Calculated properties

When a P4mm BaTiO₃(001) ferroelectric capacitor with RuO₂-terminated SrRuO₃(001) top and bottom electrodes in short circuit (17 cation planes thick, ending in BaO, cubic perovskite SrRuO3 strained to fit the film, abrupt single-domain model, with Sr in place of all the outermost cations at its top interface, polarized away from the top interface) is calculated with r²SCAN+rVV10 (remark: the same calculation in HSE06 missed its lab check; sensitive to spin), the n-type Schottky barrier with polarisation pointing away from the interface is 1.13 eV, the electron barrier height for polarization directed toward the interface is 0.34 eV, the hole injection barrier at the electrode from which the polarization points away is 1.07 eV and the Schottky barrier for holes ΦBp (P toward the contact) is 1.86 eV.
When a short-circuited Ru(0001)/Hf₀.₅Zr₀.₅O₂(111)/Ru(0001) capacitor with a polar Pca2_1 film (6 cation planes thick, ordered alloy, hcp Ru strained to fit the film, abrupt single-domain model, polarization counted from cubic fluorite, with 1/2 O removed for each outermost cation at its top interface, polarized away from the top interface) is calculated with HSE06 band edges on the r²SCAN+rVV10 line-up (remark: this method missed its lab check), the n-type Schottky barrier with polarisation pointing away from the interface is 2.04 eV, the electron barrier height for polarization directed toward the interface is 2.44 eV, the hole injection barrier at the electrode from which the polarization points away is 3.69 eV and the Schottky barrier for holes ΦBp (P toward the contact) is 3.29 eV.
We ran PBEsol on r²SCAN+rVV10 geometries on a short-circuited Mo(110)/Hf₀.₅Zr₀.₅O₂(001)/Mo(110) capacitor with a polar Pca2_1 film (8 cation planes thick, ordered alloy, bcc Mo strained to fit the film, abrupt single-domain model, polarization counted from cubic fluorite, with 1/2 O removed and 1/2 N added for each outermost cation at its top interface, polarized toward the top interface) (remark: the same calculation in HSE06 missed its lab check) and found that its n-type Schottky barrier with polarisation pointing away from the interface is 1.38 eV, its electron barrier height for polarization directed toward the interface is 1.14 eV, its hole injection barrier at the electrode from which the polarization points away is 2.68 eV and its Schottky barrier for holes ΦBp (P toward the contact) is 2.92 eV.
We ran RPBE on r²SCAN+rVV10 geometries on a short-circuited W(110)/Hf₀.₅Zr₀.₅O₂(001)/W(110) capacitor with a polar Pca2_1 film (8 cation planes thick, ordered alloy, bcc W strained to fit the film, abrupt single-domain model, polarization counted from cubic fluorite, with Ti in place of all the outermost cations at its top interface, polarized toward the top interface) (remark: the same calculation in HSE06 missed its lab check) and found that its n-type Schottky barrier with polarisation pointing away from the interface is 1.50 eV, its electron barrier height for polarization directed toward the interface is 1.76 eV, its hole injection barrier at the electrode from which the polarization points away is 2.67 eV and its Schottky barrier for holes ΦBp (P toward the contact) is 2.41 eV.
When a wurtzite-phase AlN(0001) capacitor with NbO₂-terminated SrNbO₃(001) top and bottom electrodes shorted together (8 cation planes thick, cubic perovskite SrNbO3 strained to fit the film, abrupt single-domain model) is calculated with RPBE on r²SCAN+rVV10 geometries (remark: the same calculation in HSE06 missed its lab check; the electrode is strained by up to 5.7%; an electrode reconstructed), the n-type Schottky barrier with polarisation pointing away from the interface is 2.14 eV, the electron barrier height for polarization directed toward the interface is 1.78 eV, the hole injection barrier at the electrode from which the polarization points away is 2.19 eV and the Schottky barrier for holes ΦBp (P toward the contact) is 2.55 eV.
We ran r²SCAN+rVV10 on a shorted capacitor of wurtzite Al0.67Sc0.33N (0001) between Pt(111) electrodes (8 cation planes thick, ordered alloy with zigzag chains of the rarer cation, fcc Pt strained to fit the film, single domain, with 1 N added for each outermost cation at its top interface, polarized toward the top interface) (remark: the same calculation in HSE06 missed its lab check) and found that its n-type Schottky barrier with polarisation pointing away from the interface is 1.76 eV, its electron barrier height for polarization directed toward the interface is 1.75 eV, its hole injection barrier at the electrode from which the polarization points away is 1.48 eV and its Schottky barrier for holes ΦBp (P toward the contact) is 1.49 eV.
When a P4mm PbTiO₃(001) ferroelectric capacitor with RuO₂-terminated SrRuO₃(001) top and bottom electrodes in short circuit (17 cation planes thick, ending in PbO, cubic perovskite SrRuO3 strained to fit the film, abrupt single-domain model, with Sr in place of all the outermost cations at its top interface, polarized toward the top interface) is calculated with r²SCAN+rVV10 (remark: the same calculation in HSE06 missed its lab check; carriers spilled into the film in r2SCAN+rVV10, so barriers and fields reflect a pinned band edge, not the interface), the n-type Schottky barrier with polarisation pointing away from the interface is 1.19 eV, the electron barrier height for polarization directed toward the interface is -0.29 eV, the hole injection barrier at the electrode from which the polarization points away is 0.75 eV and the Schottky barrier for holes ΦBp (P toward the contact) is 2.24 eV.
We ran TASK on r²SCAN+rVV10 geometries on a short-circuited Pt(001)/PbTiO₃(001)/Pt(001) capacitor with a tetragonal P4mm film (9 cation planes thick, ending in PbO, fcc Pt strained to fit the film, abrupt single-domain model) (remark: the same calculation in HSE06 missed its lab check; the film is so thin that its interfaces distort its middle) and found that its n-type Schottky barrier with polarisation pointing away from the interface is 1.54 eV, its electron barrier height for polarization directed toward the interface is 1.19 eV, its hole injection barrier at the electrode from which the polarization points away is 0.99 eV and its Schottky barrier for holes ΦBp (P toward the contact) is 1.33 eV.
When the Al(111)/wz-Al₀.₆₇Sc₀.₃₃N(0001)/Al(111) heterostructure under short-circuit conditions (8 cation planes thick, ordered alloy with zigzag chains of the rarer cation, fcc Al strained to fit the film, abrupt single-domain model, with 2/3 N added for each outermost cation at its top interface, polarized away from the top interface) is calculated with TASK on r²SCAN+rVV10 geometries (remark: the same calculation in HSE06 missed its lab check; an electrode reconstructed), the n-type Schottky barrier with polarisation pointing away from the interface is 1.32 eV, the electron barrier height for polarization directed toward the interface is 1.44 eV, the hole injection barrier at the electrode from which the polarization points away is 2.61 eV and the Schottky barrier for holes ΦBp (P toward the contact) is 2.49 eV.
We ran r²SCAN+rVV10 on WZ AlN(0001) between (0001)-oriented hafnium plates with no voltage across them (8 cation planes thick, hcp Hf strained to fit the film, single domain) (remark: the same calculation in HSE06 missed its lab check; an interface reacted) and found that its n-type Schottky barrier with polarisation pointing away from the interface is 2.39 eV, its electron barrier height for polarization directed toward the interface is 2.80 eV, its hole injection barrier at the electrode from which the polarization points away is 2.55 eV and its Schottky barrier for holes ΦBp (P toward the contact) is 2.14 eV.
When a short-circuited VN(111)/AlN(0001)/VN(111) capacitor with a wurtzite film and V-terminated electrodes (8 cation planes thick, rock-salt VN strained to fit the film, abrupt single-domain model) is calculated with RPBE on r²SCAN+rVV10 geometries (remark: the same calculation in HSE06 missed its lab check; the electrode is strained by up to 5.6%; an electrode reconstructed), the n-type Schottky barrier with polarisation pointing away from the interface is 1.33 eV, the electron barrier height for polarization directed toward the interface is 2.60 eV, the hole injection barrier at the electrode from which the polarization points away is 3.05 eV and the Schottky barrier for holes ΦBp (P toward the contact) is 1.78 eV.
When a short-circuited Pt(001)/BaTiO₃(001)/Pt(001) capacitor with a tetragonal P4mm film (17 cation planes thick, ending in BaO, at -3% biaxial strain, fcc Pt strained to fit the film, single domain) is calculated with PBEsol on r²SCAN+rVV10 geometries (remark: the same calculation in HSE06 missed its lab check; an interface reacted), the n-type Schottky barrier with polarisation pointing away from the interface is 0.36 eV, the electron barrier height for polarization directed toward the interface is 0.65 eV, the hole injection barrier at the electrode from which the polarization points away is 1.53 eV and the Schottky barrier for holes ΦBp (P toward the contact) is 1.24 eV.
We ran PBEsol with a finer k-mesh on r²SCAN+rVV10 geometries on a short-circuited TaN(111)/Ga₀.₆₇Sc₀.₃₃N(0001)/TaN(111) capacitor with a wurtzite film and Ta-terminated electrodes (8 cation planes thick, ordered alloy with zigzag chains of the rarer cation, rock-salt TaN strained to fit the film, single domain) (remark: the same calculation in HSE06 missed its lab check; the electrode is strained by up to 6.5%; an interface reacted) and found that its n-type Schottky barrier with polarisation pointing away from the interface is 1.49 eV, its electron barrier height for polarization directed toward the interface is 0.79 eV, its hole injection barrier at the electrode from which the polarization points away is 1.50 eV and its Schottky barrier for holes ΦBp (P toward the contact) is 2.20 eV.
We ran HSE06 band edges on the r²SCAN+rVV10 line-up on a shorted capacitor of tetragonal (P4mm) KNbO3 (001) between Al(001) electrodes (16 cation planes thick, ending in NbO2 below and KO above, fcc Al strained to fit the film, abrupt single-domain model, polarized away from the top interface) (remark: this method missed its lab check; an electrode reconstructed; sensitive to the k-mesh; carriers spilled into the film in r2SCAN+rVV10, so barriers and fields reflect a pinned band edge, not the interface) and found that its n-type Schottky barrier with polarisation pointing away from the interface is 0.18 eV, its electron barrier height for polarization directed toward the interface is -0.22 eV, its hole injection barrier at the electrode from which the polarization points away is 2.73 eV and its Schottky barrier for holes ΦBp (P toward the contact) is 3.13 eV.
When a short-circuited Rh(001)/BaTiO₃(001)/Rh(001) capacitor with a tetragonal P4mm film (16 cation planes thick, ending in TiO2 below and BaO above, fcc Rh strained to fit the film, abrupt single-domain model, polarized toward the top interface) is calculated with PBEsol with a finer k-mesh on r²SCAN+rVV10 geometries (remark: the same calculation in HSE06 missed its lab check), the n-type Schottky barrier with polarisation pointing away from the interface is 0.30 eV, the electron barrier height for polarization directed toward the interface is 0.61 eV, the hole injection barrier at the electrode from which the polarization points away is 1.53 eV and the Schottky barrier for holes ΦBp (P toward the contact) is 1.22 eV.
We ran LDA on r²SCAN+rVV10 geometries on a shorted capacitor of wurtzite Al0.67Sc0.33N (0001) between Ti-ended TiN(111) electrodes (16 cation planes thick, ordered alloy with zigzag chains of the rarer cation, rock-salt TiN strained to fit the film, abrupt single-domain model) (remark: the same calculation in HSE06 missed its lab check; the electrode is strained by up to 5.6%) and found that its n-type Schottky barrier with polarisation pointing away from the interface is 0.46 eV, its electron barrier height for polarization directed toward the interface is 1.41 eV, its hole injection barrier at the electrode from which the polarization points away is 2.35 eV and its Schottky barrier for holes ΦBp (P toward the contact) is 1.40 eV.